DFT results

Compound	System	Theory	Remark	¹⁷O quadrupole coupling constant (C_Q) [MHz]
amorphous gallium-zinc oxide (1:5 Ga:Zn)	O atom (bonded to 1 Ga and 3 Zn; 2.59 Å from the defect) at an O vacancy (charge +2; the missing O was bonded to 1 Ga and 2 Zn; nearest metals Zn at 2.0 Å, Zn at 2.7 Å, Ga at 2.7 Å, Zn at 2.8 Å and Zn at 3.0 Å)	LAK on r²SCAN geometries	such values missed their lab check; a learned potential made the glass; includes a lasting rearrangement of the glass	3.04